Simulation summary

## formation of MoHBr(CO)5 from Mo(CO)5 and HBr by gas-phase oxidative addition
ωB97X-D3(BJ) results
remark: the path may end in a higher isomer of the product
Br-H distance (broken bond, in the product): 4.11 Å
Br-H Mayer bond order (broken bond, in the product): 0.00
Mo-Br distance (new bond in the product): 2.60 Å
Mo-Br Mayer bond order (new bond in the product): 0.95
Mo-H distance (new bond in the product): 1.70 Å
Mo-H Mayer bond order (new bond in the product): 0.70